Calculated properties

crystal; system; functional; Q_Bader(Hf), mean [e]
monoclinic (P21/c) HfO2 with V on 12.5% of the cation sites and N on 6.25% of the anion sites; stress-free, one quasi-random Hf28V4O60N4 cell; r2SCAN+rVV10; 2.72